First-principles data

A Co substitutional on Al in YAl₃N₄ (space group Cm, no. 8) (ordered compound, not a random alloy, Wyckoff site 2a, 4 × N at d_avg = 1.96 Å) was studied in DD-RSH-CAM, where its shortest Co–N separation, defect charge +2 equals 1.90 Å, its off-center distance of the Co dopant, charge state +2 equals 0.11 Å, its shortest Co–N separation, defect charge 0 equals 1.95 Å, its off-center distance of the Co dopant, charge state 0 equals 0.04 Å, its shortest Co–N separation, defect charge -1 equals 2.09 Å and its off-center distance of the Co dopant, charge state -1 equals 0.01 Å.

Within DFT-HSE06, a Co substitutional on Ga in wurtzite gallium nitride (space group P6₃mc, no. 186) is found to have a shortest Co–N separation, defect charge 0 of 1.94 Å, an off-center distance of the Co dopant, charge state 0 of 0.02 Å, a shortest Co–N separation, defect charge -1 of 2.01 Å and an off-center distance of the Co dopant, charge state -1 of 0.00 Å.